Relaxed structures from a DFT study of interstitial Ga near the interface of amorphous Al2O3 on amorphous InGa3Zn2O8

They can include metastable forms and reference structures, such as a clean host or a free molecule. Learned potentials proposed many of the starting structures, and made any amorphous part.

A periodic cell (Al52Ga31In10O158Zn20, charge +2, net moment 1 μB), relaxed in r2SCAN:
271
Lattice="11 0 0 0 11 0 0 0 25.3497" pbc="T T T"
Ga 8.396 3.827 0.187
O 7.851 9.344 0.262
O 0.362 9.876 0.262
In 2.601 3.892 0.448
Zn 7.39 0.286 0.529
Zn 3.687 0.626 0.732
O 5.67 7.15 0.752
Ga 9.644 9.076 0.864
Ga 5.604 5.208 1.038
O 9.003 5.408 0.991
Ga 3.51 7.328 1.075
O 5.879 3.205 1.241
O 3.749 5.449 1.202
In 0.032 6.152 1.185
O 1.575 7.686 1.201
O 9.207 2.69 1.406
Zn 0.142 2.833 1.632
O 0.537 0.948 1.738
O 3.126 2.275 1.708
O 3.427 10.004 1.741
Zn 1.559 9.655 1.865
O 9.113 10.474 2.092
O 6.415 0.43 2.203
O 9.909 7.733 2.241
O 0.877 4.47 2.3
Zn 8.344 6.356 2.575
Ga 6.117 2.148 2.689
O 6.035 5.453 2.923
O 3.997 7.744 2.907
Ga 10.424 0.298 3.065
Zn 9.023 3.408 3.104
O 7.323 7.869 3.198
In 7.406 9.92 3.283
Ga 2.907 1.968 3.479
Ga 5.67 7.217 3.521
O 0.491 9.763 3.545
Ga 3.916 9.763 3.499
O 9.062 5.103 3.921
O 1.066 6.744 3.93
Ga 10.764 8.031 3.859
O 4.733 2.531 3.975
O 7.398 2.583 3.973
Zn 4.759 4.572 4.025
O 2.946 0.293 4.127
O 10.036 1.761 4.141
Ga 1.308 4.846 4.06
O 5.571 9.761 4.306
O 1.789 2.919 4.546
Zn 2.857 7.163 4.621
O 3.116 5.196 4.768
O 8.599 10.624 4.88
Zn 1.696 10.252 5.117
Ga 8.302 1.419 5.153
O 3.182 8.95 5.194
O 5.253 7.177 5.395
O 9.935 7.91 5.455
Zn 10.911 2.713 5.649
In 8.003 4.616 5.575
Ga 5.481 2.438 5.715
O 5.954 4.284 5.813
O 0.477 4.627 5.765
Ga 5.14 9 5.977
O 6.751 1.284 6.347
O 8.936 2.765 6.34
Zn 10.64 6.272 6.402
In 2.419 3.888 6.54
In 8.909 9.361 6.54
O 0.357 10.262 6.462
Zn 4.913 5.836 6.736
O 4.03 2.458 6.834
O 6.88 9.061 6.943
O 8.899 5.708 7.038
O 1.267 7.062 7.195
O 4.657 10.349 7.207
O 1.029 2.325 7.323
Ga 0.698 8.728 7.516
Zn 1.442 0.437 7.647
O 3.446 5.132 7.819
Ga 6.44 10.603 7.926
O 8.453 0.002 8.177
In 7.913 2.244 8.166
O 9.975 8.528 8.23
O 5.902 6.068 8.389
Ga 4.413 1.885 8.523
Zn 7.793 5.848 8.47
Zn 2.63 6.735 8.574
O 1.829 9.671 8.59
O 4.06 8.024 8.716
Ga 3.73 9.82 8.793
O 6.134 1.31 8.88
O 3.149 0.701 9.013
Ga 0.261 2.545 9.013
O 9.56 3.053 9.135
O 0.076 0.708 9.427
O 7.162 4.001 9.377
Ga 5.399 4.709 9.589
O 5.796 9.881 9.662
O 4.341 3.215 9.835
Ga 9.692 7.653 9.824
In 5.811 7.777 9.785
Ga 9.472 10.761 9.755
O 1.396 3.646 9.925
O 7.874 7.2 9.978
O 10.189 5.936 10.322
Zn 1.658 10.972 10.269
O 1.862 7.019 10.42
Zn 6.348 0.427 10.748
In 8.909 4.236 10.682
O 9.952 9.236 10.775
O 8.292 0.708 10.874
Ga 2.87 3.032 10.927
O 5.055 5.969 10.891
O 2.938 9.741 11.055
In 1.041 5.319 11.174
O 2.254 1.438 11.572
Ga 2.129 8.264 11.728
Zn 7.882 6.888 11.995
O 5.106 1.065 12.074
O 10.142 3.065 12.053
O 2.82 4.385 12.148
O 6.107 7.942 12.24
O 10.588 0.228 12.308
Ga 9.142 1.478 12.339
O 7.944 5.034 12.268
Zn 3.639 10.941 12.421
Ga 4.801 6.677 12.527
Ga 10.095 9.389 12.745
O 0.597 8.175 12.877
Ga 1.102 1.063 12.961
O 3.312 7.64 12.995
O 0.262 5.338 13.144
O 8.577 8.334 13.054
O 7.715 2.312 13.151
Ga 5.97 1.835 13.474
Zn 3.952 4.222 13.649
O 5.796 3.71 13.67
Al 10.691 3.745 13.652
Ga 6.894 8.833 13.707
O 2.12 10.728 13.65
Al 7.638 4.128 13.767
Al 0.574 6.808 14.035
O 6.573 10.586 13.986
O 0.879 2.473 14.056
O 4.641 6.081 14.368
O 9.911 10.03 14.582
O 9.258 3.755 14.669
O 7.55 5.663 14.804
Al 3.51 7.496 14.85
O 2.03 6.49 15.018
Ga 9.436 0.773 15.06
O 10.387 7.145 15.242
O 6.227 7.88 15.174
O 3.537 9.226 15.211
O 5.439 1.589 15.289
O 3.22 3.662 15.406
Al 2.214 10.396 15.388
Al 6.352 0.109 15.646
Al 5.989 6.074 15.595
Al 8.799 6.51 15.81
Al 1.216 2.394 15.879
O 0.556 4.144 15.868
Al 2.108 4.97 15.909
Al 10.205 8.865 15.897
O 2.31 1.034 16.028
O 8.009 0.398 16.195
Al 4.697 2.969 16.226
O 0.843 9.523 16.154
O 10.494 1.803 16.277
O 8.583 8.258 16.302
Al 9.741 3.564 16.479
O 5.742 4.406 16.474
O 5.782 9.828 16.682
O 4.007 7.413 16.843
Al 6.913 8.397 16.832
Al 4.187 9.195 16.916
O 9.025 5.191 16.977
O 8.023 2.922 17.094
O 6.846 6.513 17.209
Al 7.295 4.528 17.392
O 2.953 10.22 17.523
O 2.493 5.218 17.574
Al 7.98 1.298 17.739
O 4.326 2.139 17.717
O 1.575 2.597 17.782
Al 2.746 1.089 17.923
Al 1.234 9.589 17.923
Al 2.913 6.83 18.14
O 10.353 3.49 18.295
O 1.552 7.904 18.296
O 10.403 9.123 18.33
O 6.521 0.64 18.417
Al 10.972 1.799 18.54
Al 1.197 4.29 18.49
O 1.018 0.244 18.587
O 9.426 0.845 18.622
O 0.195 5.742 18.642
O 7.033 8.605 18.582
Al 9.53 5.076 19.01
Al 7.362 6.878 19.022
O 7.569 4.822 19.121
Al 10.851 7.444 19.063
O 9.096 6.876 19.178
Al 5.177 1.595 19.253
Al 9.567 10.268 19.445
O 4.714 9.313 19.502
O 3.449 0.934 19.649
Al 6.438 10.017 19.592
O 3.599 6.702 19.729
O 2.017 4.231 20.112
O 6.085 2.867 20.196
O 6.067 6.453 20.157
O 0.584 1.919 20.256
O 8.077 10.253 20.314
Al 1.102 0.181 20.505
Al 6.247 4.675 20.561
Al 4.964 7.826 20.571
O 2.19 9.739 20.572
O 5.68 0.421 20.662
O 9.908 4.704 20.713
Al 3.885 10.47 20.662
O 0.278 7.473 20.774
O 10.569 10.351 20.849
Al 3.072 5.479 20.867
Al 1.459 2.993 21.276
O 4.495 4.581 21.416
O 6.336 8.783 21.357
Al 6.692 1.699 21.555
Al 0.181 5.786 21.61
Al 1.825 8.159 21.561
O 8.373 2.342 21.928
O 3.707 8.189 21.851
Al 7.728 9.638 21.938
O 1.944 6.259 21.96
Al 8.962 4.179 22.114
O 7.302 4.867 22.051
O 1.141 0.439 22.305
O 2.838 2.422 22.271
O 0.601 3.996 22.397
O 4.002 10.879 22.506
Al 10.749 10.2 22.641
Al 4.266 3.371 22.686
O 7.15 0.133 22.823
O 9.203 9.053 22.754
O 5.734 2.426 22.876
O 9.9 5.938 22.863
Al 2.621 0.809 23.076
O 0.962 8.854 23.056
O 5.118 6.395 23.399
Al 8.776 1.658 23.529
Al 6.676 5.746 23.459
Al 9.359 7.442 23.545
Al 4.298 7.893 23.471
Al 5.478 10.792 23.513
O 10.104 0.515 23.918
O 9.414 3.529 23.873
O 7.676 7.112 24.009
Al 0.176 3.936 24.06
O 5.517 9.105 24.081
O 4.159 3.463 24.451
O 2.269 0.502 24.735
O 3.023 8 24.669
O 7.608 1.968 24.844
Al 5.807 2.601 24.777
O 6.733 4.561 24.824
Al 1.205 8.376 24.786
O 5.29 0.813 24.957
O 0.727 2.572 25.042
O 1.038 5.145 24.981
O 10.396 7.699 24.962
Al 6.668 8.16 25.055
Al 0.556 0.721 25.231

A periodic cell (Al52Ga31In10O158Zn20, charge +3), relaxed in r2SCAN:
271
Lattice="11 0 0 0 11 0 0 0 25.3497" pbc="T T T"
Ga 8.377 3.795 0.206
O 7.858 9.316 0.265
O 0.349 9.847 0.285
In 2.604 3.867 0.425
Zn 7.527 0.286 0.637
Zn 3.676 0.587 0.75
O 5.656 7.12 0.733
Ga 9.633 9.047 0.882
Ga 5.609 5.185 1.05
O 8.995 5.373 1.006
Ga 3.516 7.287 1.088
O 5.893 3.172 1.245
O 3.75 5.405 1.222
In 0.017 6.131 1.2
O 1.572 7.654 1.23
O 9.172 2.64 1.424
Zn 0.112 2.817 1.607
O 3.092 2.248 1.688
O 0.512 0.936 1.752
O 3.42 9.96 1.752
Zn 1.552 9.619 1.881
O 9.061 10.482 2.099
O 6.364 0.376 2.222
O 0.837 4.442 2.288
O 9.884 7.723 2.26
Zn 8.314 6.3 2.589
Ga 6.094 2.11 2.694
O 6.036 5.458 2.933
O 3.996 7.698 2.911
Ga 10.39 0.296 3.07
Zn 8.992 3.343 3.133
O 7.344 7.827 3.249
In 7.344 9.882 3.325
Ga 2.867 1.954 3.459
Ga 3.932 9.724 3.503
O 0.462 9.768 3.546
Ga 5.673 7.228 3.605
O 4.687 2.532 3.933
O 9.039 5.046 3.937
Ga 10.729 8.045 3.872
O 7.37 2.521 3.994
Zn 4.715 4.562 3.961
Ga 1.226 4.799 4.044
O 0.979 6.709 3.951
O 3.013 0.282 4.117
O 9.974 1.709 4.213
O 5.536 9.553 4.385
O 1.716 2.863 4.536
Zn 2.813 7.107 4.504
O 3.051 5.146 4.7
O 8.538 10.548 4.921
Zn 1.704 10.304 5.067
Ga 8.251 1.356 5.213
O 3.08 8.881 5.177
O 5.182 7.088 5.433
O 9.999 7.994 5.529
In 7.96 4.568 5.582
Ga 5.421 2.39 5.666
Zn 10.844 2.679 5.707
O 0.402 4.606 5.749
O 5.923 4.216 5.781
Ga 4.839 8.853 6.112
O 6.605 1.107 6.185
O 8.811 2.715 6.439
Zn 10.629 6.27 6.379
In 2.366 3.899 6.487
In 8.73 9.249 6.545
O 0.489 10.438 6.481
Zn 4.86 5.687 6.709
O 3.985 2.497 6.805
O 8.818 5.84 6.944
O 4.551 10.476 7.08
O 6.752 8.967 7.178
O 1.081 7.146 7.336
O 1.02 2.407 7.352
Ga 0.694 8.882 7.483
Zn 1.615 0.551 7.618
Ga 6.342 10.806 7.642
O 3.328 5.167 7.767
O 8.4 0.069 8.01
O 4.133 8.101 8.113
O 5.945 5.926 8.305
O 9.959 8.878 8.313
In 8.049 2.246 8.419
Ga 4.401 2.035 8.512
Zn 7.857 5.695 8.475
Zn 2.641 6.839 8.454
O 1.877 9.688 8.649
Ga 3.766 9.89 8.739
O 6.125 1.402 8.786
O 3.142 0.82 8.98
Ga 0.321 2.614 9.06
O 9.68 3.308 9.133
In 5.975 7.896 9.145
O 0.084 0.768 9.425
Ga 9.537 10.661 9.481
O 7.26 4.051 9.574
O 5.603 9.937 9.557
Ga 5.512 4.786 9.742
Ga 9.732 7.729 9.796
O 4.413 3.31 9.864
O 7.916 7.248 9.864
O 1.464 3.634 10.07
Zn 1.706 0.051 10.26
O 10.379 6.087 10.274
O 2.094 7.105 10.377
O 8.33 0.859 10.542
Zn 6.331 0.42 10.621
In 9.051 4.5 10.738
O 5.237 6.239 10.805
O 9.871 9.301 10.777
Ga 2.985 3.068 11.025
In 1.266 5.426 11.141
O 2.993 9.816 11.057
O 2.42 1.447 11.633
Ga 2.124 8.374 11.71
Zn 7.677 7.203 11.906
Ga 9.263 1.462 12.002
O 10.045 3.131 12.023
O 5.377 0.975 12.176
O 3.11 4.469 12.175
O 10.672 0.274 12.256
O 8.033 5.346 12.287
Ga 4.785 6.865 12.432
O 6.01 8.208 12.405
Zn 3.798 10.951 12.446
Ga 10.054 9.457 12.698
O 0.553 8.208 12.803
Ga 1.215 1.006 12.97
O 0.346 5.327 13.046
O 3.21 7.605 12.976
O 8.459 8.569 13.068
O 6.25 3.483 13.523
O 8.256 1.405 13.552
Al 10.714 3.763 13.605
Zn 4.374 4.174 13.623
Ga 6.297 1.527 13.704
O 2.217 10.676 13.661
Al 7.717 4.474 13.785
Ga 6.802 9.014 13.881
O 0.827 2.427 13.989
Al 0.561 6.818 13.957
O 4.728 6.132 14.297
O 6.349 10.68 14.432
O 9.948 10.162 14.511
O 9.235 3.873 14.556
Al 3.467 7.429 14.792
O 7.501 5.823 14.888
Ga 9.206 0.758 15.034
O 1.978 6.472 14.997
O 10.317 7.204 15.099
O 3.515 9.131 15.231
O 3.341 3.742 15.278
O 6.223 7.994 15.329
O 5.481 1.745 15.436
Al 2.229 10.351 15.423
Al 5.918 6.224 15.706
Al 10.195 8.922 15.747
Al 1.072 2.309 15.835
O 0.546 4.101 15.761
Al 2.121 4.911 15.811
Al 8.788 6.614 15.863
O 2.234 1.018 16.007
O 10.331 1.833 16.089
Al 6.231 0.306 16.209
O 0.802 9.509 16.156
O 8.035 0.319 16.346
Al 4.662 3.071 16.304
Al 9.726 3.621 16.404
O 8.635 8.356 16.358
O 5.72 4.511 16.503
O 4.037 7.286 16.829
Al 6.962 8.483 16.941
Al 4.15 9.089 16.918
O 8.055 3.011 16.965
O 9.079 5.252 16.95
O 5.712 9.804 16.962
O 6.913 6.561 17.266
Al 7.316 4.597 17.352
O 2.458 5.141 17.504
O 2.917 10.184 17.469
Al 8.05 1.442 17.732
O 1.458 2.552 17.742
O 4.135 2.264 17.76
Al 2.673 1.082 17.91
Al 1.191 9.554 17.937
O 6.387 1.033 18.016
Al 2.889 6.739 18.116
O 10.314 3.477 18.264
O 1.563 7.862 18.266
Al 1.196 4.254 18.474
O 10.432 9.116 18.466
O 0.997 0.231 18.598
Al 10.95 1.808 18.634
O 9.398 0.887 18.701
O 0.224 5.708 18.695
O 7.11 8.574 18.692
Al 9.545 5.046 19.026
O 7.583 4.79 19.103
Al 7.389 6.83 19.072
Al 10.859 7.423 19.099
Al 5.132 1.625 19.185
O 9.119 6.831 19.216
Al 9.542 10.269 19.495
O 3.436 0.874 19.617
O 4.684 9.184 19.575
O 3.578 6.611 19.713
Al 6.409 9.761 19.826
O 2.027 4.146 20.09
O 6.074 2.832 20.197
O 6.064 6.401 20.175
O 0.577 1.885 20.304
O 8.059 10.236 20.374
Al 1.085 0.136 20.528
O 5.746 0.374 20.47
Al 6.241 4.623 20.567
Al 4.898 7.7 20.618
O 2.16 9.683 20.566
Al 3.844 10.415 20.618
O 9.904 4.648 20.726
O 0.265 7.441 20.814
Al 3.05 5.4 20.86
O 10.537 10.364 20.905
Al 1.472 2.955 21.303
O 4.49 4.538 21.413
O 6.351 8.719 21.392
Al 6.692 1.634 21.526
Al 0.169 5.739 21.621
Al 1.806 8.106 21.588
O 8.37 2.294 21.931
O 3.673 8.12 21.884
O 1.933 6.19 21.951
Al 7.752 9.598 22.008
Al 8.95 4.126 22.119
O 7.3 4.825 22.053
O 1.169 0.388 22.321
O 2.851 2.382 22.282
O 0.602 3.956 22.407
O 4.041 10.856 22.444
Al 4.282 3.331 22.685
Al 10.761 10.174 22.677
O 7.103 0.09 22.799
O 9.22 9.015 22.801
O 5.738 2.369 22.86
O 9.898 5.887 22.885
Al 2.652 0.763 23.078
O 0.965 8.815 23.084
O 5.126 6.361 23.367
Al 8.788 1.646 23.543
Al 6.681 5.711 23.462
Al 4.291 7.844 23.499
Al 5.466 10.762 23.537
Al 9.367 7.393 23.572
O 10.107 0.49 23.933
O 9.403 3.488 23.886
O 7.674 7.085 24.013
Al 0.166 3.916 24.067
O 5.506 9.071 24.085
O 4.176 3.446 24.445
O 2.27 0.452 24.734
O 3.016 7.95 24.692
Al 5.801 2.548 24.779
O 6.736 4.532 24.828
Al 1.203 8.339 24.813
O 5.236 0.796 24.949
O 7.602 1.907 24.853
O 0.723 2.543 25.04
O 1.03 5.121 24.99
O 10.4 7.659 24.988
Al 6.668 8.138 25.062
Al 0.562 0.694 25.239

A periodic cell (Al52Ga31In10O158Zn20, charge +1), relaxed in r2SCAN:
271
Lattice="11 0 0 0 11 0 0 0 25.3497" pbc="T T T"
Ga 8.475 3.744 0.099
O 7.938 9.374 0.163
O 0.339 9.92 0.225
In 2.645 3.989 0.451
Zn 7.643 0.354 0.715
Zn 3.691 0.709 0.739
Ga 9.656 9.1 0.831
O 9.056 5.303 0.979
O 6.487 6.918 0.977
Ga 5.691 5.224 1.108
O 3.84 5.59 1.136
In 10.982 6.151 1.172
Ga 3.288 7.38 1.209
O 5.868 3.262 1.262
O 1.461 7.75 1.268
O 9.217 2.628 1.409
Zn 0.164 2.858 1.634
O 0.51 0.946 1.722
O 3.091 2.359 1.716
O 3.353 10.108 1.747
Zn 1.486 9.911 1.873
O 9.033 10.517 2.076
O 6.42 0.494 2.234
O 9.811 7.756 2.191
O 0.895 4.51 2.3
Zn 8.143 6.502 2.349
Ga 6.079 2.208 2.72
O 4.129 7.897 2.789
Zn 8.966 3.595 2.97
Ga 10.332 0.365 3.057
O 5.914 5.441 3.068
In 7.306 9.953 3.374
Ga 2.859 2.007 3.484
O 7.291 7.916 3.473
O 0.381 9.816 3.526
Ga 3.847 9.76 3.496
Ga 5.622 7.213 3.629
O 8.934 5.256 3.814
Ga 10.691 8.057 3.792
O 7.388 2.708 3.943
O 1.016 6.798 3.945
O 4.683 2.556 3.995
O 2.845 0.327 4.098
O 10.003 1.832 4.117
Zn 4.614 4.604 4.12
Ga 1.264 4.904 4.076
O 5.461 9.926 4.39
O 1.756 2.981 4.549
O 3.016 5.267 4.887
O 8.569 10.702 4.887
Ga 8.27 1.511 5.109
Zn 1.595 10.318 5.092
Zn 2.521 7.189 5.209
O 3.087 9.003 5.18
O 9.918 7.99 5.419
In 7.897 4.663 5.452
O 5.115 7.249 5.47
Zn 10.835 2.771 5.646
Ga 5.407 2.466 5.746
O 0.399 4.683 5.768
O 5.867 4.306 5.856
Ga 5.062 9.077 6.015
O 6.724 1.361 6.321
O 8.885 2.835 6.315
Zn 10.51 6.327 6.33
In 8.857 9.39 6.537
O 0.326 10.298 6.494
In 2.346 3.868 6.574
Zn 4.86 5.853 6.764
O 3.958 2.421 6.856
O 8.773 5.739 6.948
O 6.83 9.082 6.939
O 1.389 7.131 6.974
O 0.95 2.343 7.296
O 4.595 10.308 7.364
Ga 0.665 8.725 7.466
Zn 1.386 0.435 7.722
O 3.382 5.122 7.842
In 7.828 2.225 8.101
O 9.969 8.284 8.077
Ga 6.403 10.491 8.088
O 8.408 10.945 8.232
O 5.848 6.043 8.402
Ga 4.357 1.776 8.523
Zn 7.749 5.748 8.454
Zn 2.591 6.726 8.569
O 1.682 9.583 8.699
O 4.003 8.015 8.823
O 6.093 1.245 8.907
Ga 3.561 9.785 8.92
O 3.011 0.676 9.017
Ga 0.168 2.545 8.982
O 9.458 3.011 9.125
O 0.003 0.708 9.336
O 7.088 3.957 9.367
Ga 5.327 4.665 9.567
Ga 9.668 7.563 9.731
O 4.285 3.162 9.794
In 5.792 7.728 9.808
O 5.877 9.818 9.8
Ga 9.432 10.782 9.824
O 1.341 3.613 9.881
O 7.847 7.158 9.91
O 10.101 5.834 10.278
O 1.763 6.968 10.355
Zn 1.413 10.892 10.416
In 8.793 4.091 10.745
O 9.914 9.149 10.657
Zn 6.393 0.405 10.837
Ga 2.816 3 10.882
O 5.035 5.907 10.902
O 8.316 0.634 11.032
O 2.924 9.72 11.013
In 0.948 5.263 11.128
O 2.253 1.42 11.565
Ga 2.149 8.193 11.651
Zn 7.957 6.936 11.907
O 10.863 0.032 12.023
O 10.132 2.978 12.04
O 5.076 1.103 12.059
O 2.761 4.366 12.098
O 6.133 7.9 12.228
O 7.95 5.114 12.271
Zn 3.616 10.962 12.365
Ga 4.854 6.626 12.535
Ga 9.073 1.424 12.574
Ga 10.169 9.361 12.633
O 0.626 8.091 12.81
Ga 1.083 1.04 12.948
O 7.581 2.534 12.859
O 3.32 7.574 12.926
O 8.626 8.349 13.006
O 0.233 5.27 13.115
Ga 5.92 1.983 13.396
Al 10.655 3.68 13.613
Zn 3.854 4.248 13.616
O 2.152 10.738 13.647
O 5.718 3.817 13.738
Al 7.608 4.194 13.74
Ga 6.939 8.819 13.659
O 6.586 10.563 13.903
Al 0.564 6.74 13.975
O 0.884 2.45 14.051
O 4.651 6.112 14.385
O 10.051 10.007 14.47
O 9.226 3.732 14.642
O 7.545 5.67 14.833
Al 3.47 7.46 14.772
Ga 9.438 0.76 14.874
O 2.016 6.442 14.979
O 3.515 9.181 15.148
O 5.493 1.624 15.227
O 10.386 7.098 15.183
O 6.293 7.908 15.165
O 3.231 3.661 15.395
Al 2.199 10.368 15.357
Al 6.386 0.121 15.539
Al 5.988 6.113 15.625
Al 8.805 6.507 15.828
Al 10.256 8.836 15.754
Al 1.191 2.348 15.877
O 0.557 4.111 15.885
Al 2.101 4.943 15.912
O 2.301 0.989 16.036
O 8.047 0.367 16.11
O 10.472 1.766 16.232
Al 4.736 2.992 16.182
O 0.862 9.476 16.165
O 8.66 8.285 16.29
Al 9.752 3.532 16.456
O 5.752 4.439 16.518
O 5.799 9.87 16.632
O 4.061 7.392 16.818
Al 6.979 8.458 16.791
Al 4.217 9.172 16.794
O 9.058 5.171 16.974
O 8.037 2.905 17.077
O 6.915 6.558 17.202
Al 7.33 4.516 17.387
O 3.014 10.159 17.521
O 2.516 5.213 17.568
Al 8.062 1.258 17.654
O 4.359 2.116 17.658
O 1.597 2.568 17.775
Al 2.779 1.047 17.899
Al 1.262 9.547 17.93
Al 2.981 6.82 18.139
O 10.367 3.453 18.297
O 1.595 7.861 18.288
O 6.591 0.663 18.4
O 10.477 9.103 18.435
Al 1.24 4.26 18.496
O 7.093 8.668 18.543
O 1.088 0.217 18.589
O 9.457 0.797 18.623
Al 0.007 1.768 18.551
O 0.233 5.699 18.702
Al 9.557 5.047 19.028
Al 7.412 6.927 18.989
O 7.597 4.819 19.113
Al 10.903 7.422 19.088
Al 5.206 1.624 19.2
O 9.139 6.86 19.178
Al 6.506 10.12 19.497
Al 9.596 10.235 19.488
O 3.524 0.916 19.623
O 3.661 6.716 19.734
O 4.858 9.33 19.654
O 2.111 4.196 20.098
O 6.137 6.506 20.146
O 6.044 2.936 20.151
O 0.65 1.9 20.253
O 8.087 10.163 20.353
Al 1.171 0.156 20.508
Al 6.289 4.733 20.544
O 2.284 9.721 20.608
O 5.764 0.475 20.658
O 9.92 4.662 20.738
Al 5.057 7.848 20.696
Al 3.967 10.498 20.703
O 0.332 7.459 20.796
Al 3.121 5.486 20.855
O 10.616 10.384 20.868
Al 1.542 2.964 21.273
Al 6.651 1.81 21.492
O 4.561 4.671 21.483
Al 0.242 5.743 21.605
Al 1.888 8.128 21.596
O 6.362 8.658 21.669
O 8.348 2.285 21.899
O 7.334 4.863 22.035
O 1.992 6.231 21.954
O 3.757 8.097 21.958
Al 7.769 9.572 21.993
Al 8.961 4.087 22.108
O 2.938 2.395 22.241
O 1.234 0.428 22.304
O 0.706 3.98 22.385
O 4.105 10.848 22.547
Al 10.816 10.196 22.642
Al 4.302 3.411 22.705
O 9.299 9.04 22.73
O 7.248 0.077 22.929
O 5.772 2.466 22.869
O 10.052 5.923 22.899
Al 2.71 0.801 23.093
O 1.023 8.851 23.072
Al 8.615 1.39 23.445
Al 6.75 5.71 23.497
Al 9.465 7.43 23.501
Al 4.335 7.888 23.601
Al 5.551 10.74 23.636
O 5.222 6.428 23.73
O 9.447 3.552 23.812
O 10.116 0.5 23.859
O 7.789 7.088 23.909
Al 0.188 3.994 24.028
O 5.524 9.078 24.303
O 4.176 3.502 24.456
O 2.267 0.548 24.738
O 7.642 1.914 24.849
Al 5.847 2.642 24.783
O 6.802 4.437 24.763
O 3.011 8.013 24.763
Al 1.196 8.407 24.818
O 5.253 0.889 24.947
O 0.699 2.619 25.041
O 1.081 5.18 24.982
O 10.435 7.701 24.956
Al 6.825 8.079 25.049
Al 0.539 0.783 25.179
